Compound  Symmetry  Method  Mean Bader charge (Mg) [e]  Mean Bader charge (Cr) [e]  Mean Bader charge (Pt) [e]
Mg2CrPt9  P4/mmm, tetragonal  r2SCAN  1.66  1.21  -0.50